Simulation summary

tetragonal Ti$_{2}$LaNaO$_{6}$ (space group P4/mmm), biaxial ε$_{∥}$ = -1%, (100) plane
functional: DFT (r2SCAN)
calculated lowest direct bandgap: 2.648 eV

C26H16O2 (space group P21/c), at 1.5 GPa
functional: SCAN0
calculated lowest direct bandgap: 3.210 eV

CuAlSiTe4 (space group I-4)
functional: M06-HF
calculated lowest direct bandgap: 6.901 eV

monoclinic C$_{4}$Cl$_{6}$ (space group C2/m), at 6 GPa
functional: DFT (LDA)
calculated lowest direct bandgap: 3.462 eV